When PbSrTi2O6 (P4/mmm, No. 123) (P = 10 GPa) is calculated with revTPSS, the orientationally averaged effective hole mass (harmonic average) is 0.469 mₑ. When Al4MgZnS8 (F-43m, No. 216) is calculated with DFT-PBEsol, the orientationally averaged effective hole mass (harmonic average) is 0.694 mₑ.